{"formula": "ordered Sr0.5Ca2.5Zn2", "sg": "P4/mmm", "case": "(110) surface plane, 5.2 Å film", "xc": "PBEsol", "calculated E_gap [eV]": 0.0}
{"formula": "CoCu4Al5", "sg": "C2/m", "xc": "r2SCAN", "calculated E_gap [eV]": 0.0}
{"formula": "Ta5VMo4", "sg": "P4/mmm", "case": "(110) surface plane, 4.5 Å film", "xc": "HSE06", "calculated E_gap [eV]": 0.0}
{"formula": "LuScMn2Ru2Si4", "sg": "C222", "xc": "MS1", "calculated E_gap [eV]": 0.0}
{"formula": "Rh4Al", "sg": "I4/m", "case": "(110) surface plane, 8.4 Å film", "xc": "r2SCAN", "calculated E_gap [eV]": 0.0}
{"formula": "Nb2V3Al", "sg": "P63/mmc", "case": "(10-10) surface plane, 8.4 Å film", "xc": "r²SCAN+rVV10", "calculated E_gap [eV]": 0.0}
{"formula": "TiNb2Mo6", "sg": "P-1", "xc": "HSE06", "calculated E_gap [eV]": 0.0}
{"formula": "BaBi2O6", "sg": "P-31m", "experiment": "optical gap = 1.93 eV (diffuse reflectance)", "xc": "r²SCAN+rVV10", "calculated E_gap [eV]": 1.8}
{"formula": "CaRhBi", "sg": "Pnma", "case": "(100) surface plane, 14.6 Å film", "xc": "r²SCAN+SOC", "calculated E_gap [eV]": 0.0}
{"formula": "Au5Al", "sg": "P-62m", "case": "(10-10) surface, 12.9 Å film", "xc": "HSE12s", "calculated E_gap [eV]": 0.0}
{"formula": "ordered CdS0.5Te0.5", "sg": "Pmn21", "case": "(100) surface plane, 10.9 Å film", "xc": "HSE06", "calculated E_gap [eV]": 2.3}
{"formula": "Pt4CuAl3", "sg": "Fmmm", "case": "(100) surface plane, 9.9 Å film", "xc": "PBEsol", "calculated E_gap [eV]": 0.0}
{"formula": "CoIn6Bi2", "sg": "P-62m", "xc": "PBEsol", "calculated E_gap [eV]": 0.0}
{"formula": "Mg2Pd5Ag5", "sg": "C2/m", "xc": "MS-PBEl", "calculated E_gap [eV]": 0.0}
{"formula": "Pt4Ni4Ga", "case": "thin film exposing the (100) face, about 8 Å thick (on the ordered crystal's own axes)", "xc": "LDA", "calculated E_gap [eV]": 0.0}
{"formula": "CuHgInTe3", "sg": "Cm", "case": "(010) surface, 4.4 Å film", "xc": "PBEsol", "calculated E_gap [eV]": 1.0}
{"formula": "MgCd4Te5", "sg": "R3m", "case": "(11-20) surface, 9.2 Å film", "xc": "r2SCAN", "calculated E_gap [eV]": 2.1}
{"formula": "Y5NiTe4", "sg": "I4/m", "xc": "vdW-DF3-opt2", "calculated E_gap [eV]": 0.0}
{"formula": "ordered InGaS0.5Te2.5", "sg": "Cm", "xc": "HISS", "calculated E_gap [eV]": 0.9}
{"formula": "HfPt2Cu", "sg": "Pmmn", "case": "(001) surface, 9.6 Å film", "xc": "r2SCAN", "calculated E_gap [eV]": 0.0}
{"formula": "Ti2ZnGe3", "sg": "Amm2", "case": "(010) surface plane, 5.5 Å film", "xc": "AM05", "calculated E_gap [eV]": 0.0}
{"formula": "Ba2As", "case": "thin film exposing the (100) face, about 10 Å thick, with Sr for the outermost Ba", "xc": "PBEsol", "calculated E_gap [eV]": 0.0}
{"formula": "LiMgCl2Br", "sg": "P21/m", "xc": "PBEsol", "calculated E_gap [eV]": 4.9}
{"formula": "MgSc3In2", "case": "thin film exposing the (110) face, about 8 Å thick, with Ga for the outermost In", "xc": "HSEsol", "calculated E_gap [eV]": 0.0}
{"formula": "SrNi2Ga2", "sg": "Fddd", "case": "(001) surface plane, 9.4 Å film", "xc": "r2SCAN", "calculated E_gap [eV]": 0.0}
{"formula": "TaNb2Mo5", "sg": "I4/mmm", "case": "(100) surface, 9.0 Å film", "xc": "LDA", "calculated E_gap [eV]": 0.0}
{"formula": "Ti3Zn2N", "sg": "P4132", "xc": "r2SCAN", "calculated E_gap [eV]": 0.0}
{"formula": "HfNi3Ge2", "sg": "P63/mmc", "case": "(10-10) surface plane, 10.5 Å film", "xc": "r2SCAN", "calculated E_gap [eV]": 0.0}
{"formula": "Ni8Sn2Sb", "sg": "Immm", "xc": "HSE06", "calculated E_gap [eV]": 0.0}
{"formula": "Rb3AuSn4", "sg": "Pmmn", "case": "(100) surface plane, 10.6 Å film", "xc": "HISS", "calculated E_gap [eV]": 0.4}
{"formula": "V5W4Ru", "case": "thin film exposing the (101) face, about 9 Å thick ({510} on the underlying cubic axes)", "xc": "LDA", "calculated E_gap [eV]": 0.0}
{"formula": "Ti5Ru3", "sg": "P4/mmm", "case": "(110) surface plane, 8.6 Å film", "xc": "HSE06", "calculated E_gap [eV]": 0.0}